cubic CuV2Se4 [Fd-3m, #227] | PBE | largest atomic moment 1.57 μB | magnetisation 0.25 T | size of the spin polarisation at Fermi level 96 % | lead of parallel spins over the best other order 12.3 meV per magnetic atom
PdSe2Br6 [P-1] | optB86b-vdW | density 4.53 g/cm³ | energy above competing phases 14 meV/atom
cubic titanium orthosilicate (TiSiO4) [F-43m, #216] | r²SCAN | strongest Raman line above 50 cm⁻¹ 1094 cm⁻¹ | scattering efficiency of the strongest Raman line above 50 cm⁻¹ 47.5 10⁻⁹ per cm and steradian | scattering efficiency of all the Raman lines above 50 cm⁻¹, longitudinal ones aside 143.3 10⁻⁹ per cm and steradian | share of the strongest Raman line in the area of all above 50 cm⁻¹, longitudinal ones aside 33 % | highest vibration at Γ, without the longitudinal shift 1094 cm⁻¹
orthorhombic ScSCl [Pmmn, #59] | PBE | density 2.29 g/cm³ | energy above competing phases -6 meV/atom | cohesive energy 4.92 eV/atom